harmonic transition-state theory on rev-vdW-DF2 predicts that the reaction Mo((CH3)3CN)2Cl* + Al(CH3)3Cl* → Mo((CH3)3CN)2(CH3)Cl* + Al(CH3)2Cl* on Mo(110) (remark: this method missed its lab check on barriers; a pose with a barely broken bond is lower; the path may rise further; a lower minimum lies just before the saddle; only an estimate, as no saddle converged; further bonds break past the saddle) has a log10 of the forward rate constant in s⁻¹ (200 °C, per site at unit coverages) of 6.0, a log10 of the forward rate constant in s⁻¹ (300 °C, per site at unit coverages) of 6.8 and a log10 of the forward rate constant in s⁻¹ (400 °C, per site at unit coverages) of 7.3.

harmonic transition-state theory on r²SCAN+rVV10//rev-vdW-DF2 gives the reaction SiH2I2* → SiH2I* + I* on Si-terminated IrSi(011) (axes b < a < c) precovered with 2.5 CH2CHCH2 per nm² (1.57 nm² cell) (remark: the same calculation in rev-vdW-DF2 missed its lab check on clean surfaces' barriers; it may split as it lands; the saddle is mainly another motion than the bond's breaking) a log10 of the forward rate constant in s⁻¹ (200 °C) of 4.0, a log10 of the forward rate constant in s⁻¹ (300 °C) of 5.5 and a log10 of the forward rate constant in s⁻¹ (400 °C) of 6.5.